[r2SCAN meta-GGA] HfO2 (P4_2/nmc): lowest optical phonon frequency at Γ (imaginary shown as negative) = 59.35 cm⁻¹
[DFT (PBEsol)] Cd3SSeTe (Imm2): transverse acoustic velocity vT in polycrystalline form = 1.657 km/s, Debye temperature ΘD from the average sound velocity = 181.3 K
[r2SCAN meta-GGA] CdAlGaSe3Te (P1): average high-frequency dielectric constant = 6.420, direction-averaged n(0) = 2.534
[DFT (PBEsol)] CaAu3SnGe (P-6m2): calculated bandgap = 0.00 eV